First-principles data

| Crystal | Space group | System | Theory | Remark | Result |
|---|---|---|---|---|---|
| Zr6VGa2 | P-62m | (10-10) surface, 19.6 Å film | HSE06 | doubtful: it includes the strain energy of another functional's geometry | γ_surf 1.78 J/m^2 |
| CaScSb | I4/mmm | neutral Sc vacancy, 30-atom cell | optB86b-vdW | - | density of states within about 0.4 eV of the Fermi energy 0.904 states/eV per atom |
| cubic intermetallic NbVMo2 | Fm-3m, cubic | Mo_Nb^0 defect, 32-atom cell | HSE06 | - | density of states within about 0.4 eV of the Fermi energy 0.572 states/eV per atom |
| ZrTaCo3Ni | R3m | - | PBEsol | - | calculated band-gap energy 0.00 eV |
| (100) orthorhombic intermetallic TiCu2 surface | Cmcm, orthorhombic | 11.8 Å film | HISS | - | work function Φ 4.96 eV |
| orthorhombic intermetallic Yb5Cu2Cd | Fmmm, orthorhombic | Hf_Yb defect (3-fold site), 1 in 20 | AM05 | - | density of states within about 0.4 eV of the Fermi energy 0.666 states/eV per atom |
| MgSc2Au | P4/mmm | Mn substituting for Mg, 1 in 8 | r²SCAN+rVV10 | - | substitution energy E_sub 0.52 eV |
| HfZrPd4In2 | P-6m2 | - | r²SCAN+SOC | - | density of states within about 0.4 eV of the Fermi energy 0.545 states/eV per atom |